Simulation summary

formula  symmetry  case  theory  remark  density of states N(E) averaged over approximately E_F ± 0.4 eV [states/eV per atom]
Sr2In2GaPb  P3m1  Au on the Ga site (AuGa), 1 in every 4 substituted  DFT-PBE  -  0.363
Al2Ni  P-3m1  neutral H at an interstitial site (H_i), periodic cell with 27 atoms  DFT-r2SCAN  -  0.376
ordered W0.5Mo0.5  P4/mmm  +0.75% biaxial strain in the (001) plane  DFT-PBE  -  0.546
NbVW2S7Se  Pm  -  optB88-vdW  doubtful  0.473